compound, symmetry, case, theory, remark, result
KLi6BiO6 (potassium lithium bismuth oxide), R-3m, -, mBJ, doubtful, hole effective mass (harmonic mean over directions) 1.481 mₑ
RuCo3NiSi10 (ruthenium cobalt nickel silicide), Imm2, "(001) biaxial strain, ε = +1%", DFT (r2SCAN), -, cell parameter a 3.814 Å; b 5.499 Å; cell parameter along the c axis 18.83 Å; density 5.192 g/cm3; ⟨d_NN⟩ 2.311 Å; shortest Co–neighbor distance in the first coordination shell 2.295 Å